Calculations on substitutional Fe solute on the Ga site at the (0001) deformation fault (I2) in gallium nitride (GaN) in No. 186 (in the q = 0 charge state) with PBEsol on r²SCAN geometries (remark: not checked against measurements) yield an E$_{seg}$ at the site nearest the fault plane, negative for binding of -0.017 eV and an E$_{seg}$ at the most stable site near the fault, negative for binding of -0.019 eV.
Calculations on Si on Al's site at the coherent twin boundary on (111) in Al in Fm-3m with PBEsol on rescaled r²SCAN geometries (VASP) (remark: not checked against measurements) yield an E$_{seg}$ at the site nearest the fault plane, negative for binding of -0.035 eV.